Calculations on the point defect Gd(Si) in 3C-SiC in F-43m (charge -1, defect conc. 1E20 cm-3, w/o free-carrier scattering) with HSE06 (partly with r2SCAN force constants) + T-matrix and Boltzmann transport (remark: the same calculation in r2SCAN missed its lab check on dopants that give free carriers; the defect's scattering is probably a little low; from a small supercell, whose images affect the defect strongly) yield a lattice contribution to the thermal conductivity at 200 K of 203 W/(m·K), a lattice contribution to the thermal conductivity at 400 K of 147 W/(m·K) and a lattice contribution to the thermal conductivity at 600 K of 113 W/(m·K).
With r2SCAN + T-matrix and Boltzmann transport, we obtain for the point defect Sb(Si) in c-Si (charge +1, defect conc. 1E20 cm-3, w/o free-carrier scattering) (remark: this method missed its lab check on dopants that give free carriers) a lattice contribution to the thermal conductivity at 200 K of 105 W/(m·K), a lattice contribution to the thermal conductivity at 400 K of 59.8 W/(m·K) and a lattice contribution to the thermal conductivity at 600 K of 42.5 W/(m·K).
Calculations on the point defect Mn(Ga) in ZB GaAs (q = -1, S = 5/2, without phonon–carrier scattering, n_def = 1×10²⁰ cm⁻³) with r2SCAN + T-matrix and Boltzmann transport (remark: this method missed its lab check on dopants that give free carriers; the defect's scattering is probably a little low; leaves out scattering by the defect's spin or reorientation) yield a lattice contribution to the thermal conductivity at 200 K of 45.8 W/(m·K), a lattice contribution to the thermal conductivity at 400 K of 24.1 W/(m·K) and a lattice contribution to the thermal conductivity at 600 K of 16.1 W/(m·K).
Calculations on the point defect C(O) in beta-Ga2O3 in C2/m (three-coordinate oxygen site adjoining two Ga-centered tetrahedra, defect charge +4, carbon displaced on relaxation, akin to a vacancy-interstitial complex, scattering by free carriers excluded, 1 × 10^20 defects per cm³, averaged over crystal directions) with PBEsol (partly with r2SCAN force constants) + T-matrix and Boltzmann transport (remark: the same calculation in r2SCAN missed its lab check on dopants that give free carriers; the defect's scattering is probably a little low; rough, as an atom is too loosely held to be harmonic) yield a lattice contribution to the thermal conductivity at 200 K of 10.6 W/(m·K), a lattice contribution to the thermal conductivity at 400 K of 6.80 W/(m·K) and a lattice contribution to the thermal conductivity at 600 K of 5.18 W/(m·K).
Calculations on the point defect F(O) in α-Al2O3 (q = -1, F relaxed into a vacancy–F_i-like complex, phonon–electron scattering omitted, n_def = 1 × 10^20 cm^-3, directional avg.) with HSE06 (partly with r2SCAN force constants) + T-matrix and Boltzmann transport (remark: the same calculation in r2SCAN missed its lab check on dopants that give free carriers; the defect's scattering is probably a little low) yield a lattice contribution to the thermal conductivity at 200 K of 37.5 W/(m·K), a lattice contribution to the thermal conductivity at 400 K of 19.3 W/(m·K) and a lattice contribution to the thermal conductivity at 600 K of 13.6 W/(m·K).
With HSE06 (partly with r2SCAN force constants) + T-matrix and Boltzmann transport, we obtain for the point defect As(Al) in wurtzite AlN (neutral defects, 1 × 10²⁰ cm⁻³, directionally averaged) (remark: the same calculation in r2SCAN missed its lab check) a lattice contribution to the thermal conductivity at 200 K of 163 W/(m·K), a lattice contribution to the thermal conductivity at 400 K of 95.6 W/(m·K) and a lattice contribution to the thermal conductivity at 600 K of 70.6 W/(m·K).
With HSE06 (partly with r2SCAN force constants) + T-matrix and Boltzmann transport, we obtain for vanadium on the In site in zinc-blende InP in F-43m (neutral charge state, spin moment 2 μB, defect density 1×10²⁰ cm⁻³) (remark: the same calculation in r2SCAN missed its lab check; leaves out scattering by the defect's spin or reorientation) a lattice contribution to the thermal conductivity at 200 K of 52.0 W/(m·K), a lattice contribution to the thermal conductivity at 400 K of 28.9 W/(m·K) and a lattice contribution to the thermal conductivity at 600 K of 19.6 W/(m·K).
With PBEsol (partly with r2SCAN force constants) + T-matrix and Boltzmann transport, we obtain for the point defect Zn(i) in diamond (C) (net charge -1, 1 unpaired e⁻, 1E20 defects/cc, free-carrier scattering omitted) (remark: the same calculation in r2SCAN missed its lab check on dopants that give free carriers; leaves out scattering by the defect's spin or reorientation; from a small supercell, whose images affect the defect strongly) a lattice contribution to the thermal conductivity at 200 K of 779 W/(m·K), a lattice contribution to the thermal conductivity at 400 K of 391 W/(m·K) and a lattice contribution to the thermal conductivity at 600 K of 343 W/(m·K).
With r2SCAN + T-matrix and Boltzmann transport, we obtain for vanadium on the Mg site in rock-salt MgO (neutral charge state, spin moment 3 μB, defect density 1×10²⁰ cm⁻³) (remark: this method missed its lab check; leaves out scattering by the defect's spin or reorientation) a lattice contribution to the thermal conductivity at 200 K of 76.2 W/(m·K), a lattice contribution to the thermal conductivity at 400 K of 35.6 W/(m·K) and a lattice contribution to the thermal conductivity at 600 K of 22.6 W/(m·K).
With PBEsol (partly with r2SCAN force constants) + T-matrix and Boltzmann transport, we obtain for the point defect Br(N) in α-GaN (direction-averaged, q = +2, n_def = 1e20 cm⁻³, carrier-phonon scattering not included) (remark: the same calculation in r2SCAN missed its lab check on dopants that give free carriers; the defect's scattering is probably a little low) a lattice contribution to the thermal conductivity at 200 K of 137 W/(m·K), a lattice contribution to the thermal conductivity at 400 K of 73.1 W/(m·K) and a lattice contribution to the thermal conductivity at 600 K of 52.9 W/(m·K).
Calculations on the point defect N(O) in bixbyite In2O3 (1 × 10²⁰ defects per cm³ in the +3 charge state, 2 unpaired spins each, nitrogen displaced from the lattice site on relaxation, excluding scattering by free carriers) with PBEsol (partly with r2SCAN force constants) + T-matrix and Boltzmann transport (remark: the same calculation in r2SCAN missed its lab check on dopants that give free carriers; the defect's scattering is probably a little low; leaves out scattering by the defect's spin or reorientation; rough, as an atom is too loosely held to be harmonic) yield a lattice contribution to the thermal conductivity at 200 K of 10.2 W/(m·K), a lattice contribution to the thermal conductivity at 400 K of 6.06 W/(m·K) and a lattice contribution to the thermal conductivity at 600 K of 4.53 W/(m·K).
Calculations on W on Ga's site in zinc-blende GaP in F-43m (charge +1, 2 unpaired electrons, no free-carrier scattering, 1e20 defects/cm³) with PBEsol (partly with r2SCAN force constants) + T-matrix and Boltzmann transport (remark: the same calculation in r2SCAN missed its lab check on dopants that give free carriers; the defect's scattering is probably a little low; leaves out scattering by the defect's spin or reorientation; from a small supercell, whose images affect the defect strongly) yield a lattice contribution to the thermal conductivity at 200 K of 46.7 W/(m·K), a lattice contribution to the thermal conductivity at 400 K of 26.6 W/(m·K) and a lattice contribution to the thermal conductivity at 600 K of 19.2 W/(m·K).